Computed values

formula & space group & case & theory & remark & A(¹³C) principal value (smallest in magnitude) [MHz] & intermediate-magnitude principal value of the ¹³C hyperfine tensor [MHz] & principal ¹³C hyperfine coupling constant of largest magnitude [MHz] & core polarisation term of the ¹³C isotropic HFCC [MHz] \\
\hline
4H-SiC & P63mc & interstitial Ti, 4H polytype, charge 0, spin 1, about Cs symmetry, nucleus: C with 4 Si at 1.88 to 1.89 Å, 4.99 Å from the atom with the most spin, mean of 2 alike & hybrid DFT (HSE06) & the ground state is unsure & 6.83 & 6.89 & 7.85 & -0.09 \\